{"formula": "Fe₆CoRh", "sg": "Cmmm", "xc": "r²SCAN", "small-sphere absorption in water over the 400–700 nm range [μm²/μm³]": 13, "small-sphere absorption in water over the 700–1350 nm range [μm²/μm³]": 5.5}
{"formula": "LaRh2Bi2", "sg": "P21/m", "xc": "r²SCAN", "small-sphere absorption in water over the 400–700 nm range [μm²/μm³]": 18, "small-sphere absorption in water over the 700–1350 nm range [μm²/μm³]": 7.5}